Q: What does r2SCAN+rVV10 give for the etch step (*O)2Si(OH)2 + HCOOH(g) → (*O)Si(OCHO)(OH)2 + *OH (HCOOH breaking the Si-O back bond; once the site has reacted with 1 H2O) on amorphous SiO2 with 4.1 OH per nm² (at the Si that starts bonded to O at 1.61, O at 1.63, O at 1.63 and O at 1.63 Å, whose 1.63 Å bond breaks, 1.45 nm² cell) (remark: one patch of a glass that a learned potential made; one site of one small amorphous model; the surface is metastable, as it has a lower form)?
A: The d(Si–O) of the new bond in the product is 1.67 Å and the d(O–H) of the new bond in the product is 0.98 Å.